Calculated properties

According to LAK with a full core hole on r2SCAN geometries, an O atom (neighbours Ga at 1.88 Å (which has 4 O), Ga at 2.03 Å (5 O), In at 2.12 Å (5 O); 2.09 Å from the defect) at an O vacancy (charge +2; the missing O was bonded to 1 In, 1 Ga and 2 Zn; nearest metals Ga at 1.9 Å, In at 2.1 Å, Zn at 2.5 Å, Zn at 2.5 Å and In at 3.7 Å) in amorphous InGaZnO<sub>4</sub> quenched at 3 K/ps (broadened by 1 eV, energy scale aligned to the experimental peak of ZnO) (remark: not checked against measurements; a learned potential made the glass) has a peak absorption cross section at the oxygen K edge (1st peak out of 2) of 1.26 Mb and an O K-edge XAS peak cross-section (peak 2 of 2) of 0.56 Mb.
At the HSE06 level, a vanadium interstitial defect in corundum (Al<sub>2</sub>O<sub>3</sub>) (lowest-energy structure on the migration pathway) (remark: the supercell may bias an open shell's anisotropy; not checked against measurements) shows a lowest principal value of the force dipole tensor at defect charge q = +2, Fermi level at the top of the valence band (positive when it dilates the crystal) of 11.7 eV, an intermediate principal component of the defect elastic dipole in charge state +2, Fermi energy at the valence-band maximum, positive for a defect that expands the host of 11.7 eV and a largest eigenvalue of the defect force-dipole tensor at charge +2, with the Fermi level at the valence band edge (positive when the defect expands the lattice) of 42.0 eV.
At the HSE06 on r2SCAN geometries level, an O atom (bonded to 3 Ga; 3.44 Å from the defect) at an O vacancy (charge 0; the missing O was bonded to 3 Ga; nearest metals Ga at 1.5 Å, Ga at 1.6 Å, Ga at 2.6 Å, Ga at 3.5 Å and Zn at 3.5 Å) in amorphous phase of In-Ga-Zn-O with 1:4:1 cation stoichiometry (remark: such values missed their lab check; a learned potential made the glass) shows a ¹⁷O C_Q of 5.44 MHz.
According to optB88-vdW//rev-vdW-DF2, CH<sub>3</sub>C(CH<sub>2</sub>)NCCH<sub>3</sub>(ads) on CoSi<sub>2</sub>(110) with Co/Si termination (remark: the same calculation in rev-vdW-DF2 missed its lab check; the surface itself rearranges) has an energy of formation from CH<sub>4</sub>(g), NH<sub>3</sub>(g) and H<sub>2</sub>(g) of 3.99 eV.
At the transition-state theory on r2SCAN+rVV10 level, the reaction Ge-Ge + NH3 → Ge-NH2 + H-Ge of one molecule with one Ge-Ge bond in GeSe (amorphous) (representative site, bond length 2.64 Å, first shell of attacked Ge: 2 Se + 1 Ge, first shell of leaving Ge: 2 Se + 2 Ge at 109°, 111°, 131° to the bond) (remark: not checked against measurements; a learned potential made the glass; other bonds change too; may be several orders of magnitude too high; no tunnelling or back reaction) shows a log₁₀ of the elementary-step rate constant in s⁻¹ once the molecule has reached the bond, at 25 °C of -16.4.
At the r²SCAN level, Y on Zr's site next to interstitial H in HfZrO4 (Pc) (an ordered alloy, in its lowest form at each charge) (remark: not checked against measurements) shows a defect relaxation volume for q = 0 of 7.5 Å^3, a biaxial strain coefficient of the formation energy, (001) plane, tensile strain positive, charge state q = 0 of -122 meV/% and a strain derivative of the defect formation energy under uniaxial tension along [100], charge state 0 of -34 meV/%.
At the r2SCAN molecular dynamics level, the recoil ejection of O from the surface of (111)-oriented copper with 1.5 × 10¹⁴ oxygen atoms/cm² added to its bare surface (single trajectory, topmost O bonded to 3 Cu atoms of the slab and given 5.02 eV of kinetic energy along the outward normal, 0.66 nm² supercell, T = 0 K) (remark: may be off, as the trajectory didn't conserve energy well) shows a potential energy change ΔV at 7.23 fs along the trajectory of 1.24 eV, a potential energy change ΔV at 16.52 fs along the trajectory of 3.13 eV, a potential energy change ΔV at 30.03 fs along the trajectory of 3.84 eV, a potential energy change ΔV at 47.73 fs along the trajectory of 4.29 eV and a potential energy change ΔV at 71.73 fs along the trajectory of 4.67 eV.
According to optB88-vdW//rev-vdW-DF2, (CH3)2NNH2 adsorbed on Mo(110) precovered with 1.1 PhMe per nm² (1.75 nm² cell) (remark: the same calculation in rev-vdW-DF2 missed its lab check on clean surfaces; the clean surface's cell may differ in width) has a change in adsorption energy relative to the clean surface (positive = weaker binding) of 0.23 eV.